DFT results

[rVV10] ordered Al0.5Ga0.5Te [Cm], +3% biaxial strain parallel to (001) (remark: doubtful: the gap is so narrow that the bands may be crossed or inverted): computed VBM–CBM gap = 0.04 eV
[DFT (LDA)] Ta2SrO6 [P-31m]: computed VBM–CBM gap = 4.35 eV [experimental value: Ta2SrO6 (phase not stated): band gap 4.4 eV (powder)]
[optB86b-vdW] Co3Mn2Si [P63/mmc]: computed VBM–CBM gap = 0.00 eV
[GW (G0W0@r²SCAN)] PbLa2I2 [R-3m]: computed VBM–CBM gap = 0.60 eV
[DD-RSH-CAM] C20H10N2 [P-1], pressurized to 3 GPa: computed VBM–CBM gap = 1.73 eV
[hybrid DFT (HSE06)] SrCaF4 [P4/mmm], -2% biaxial strain in the (001) plane: computed VBM–CBM gap = 9.09 eV
[hybrid DFT (HSE06)] KFr2I3 [P-3m1], P-3m1 ordered phase, 33% dissimilar pairs: computed VBM–CBM gap = 4.51 eV
[HSE06+D3] W2HfS8 [P-3m1] (remark: doubtful: it relaxed to a cell whose proportions differ from the given one's by over 8%): computed VBM–CBM gap = 1.46 eV